- cubic NaH [Fm-3m]: PBEsol lattice parameter a 4.795 Å, crystallographic density D$_x$ 1.446 g/cc, avg. NN distance r$_{NN}$ 2.397 Å, shortest center-to-vertex distance in the Na coordination polyhedron 2.397 Å, longest Na–neighbour distance in the first coordination sphere 2.397 Å; vs lab value: a = 4.89 Å (rock salt), density = 1.396 g/cm³ (rock-salt)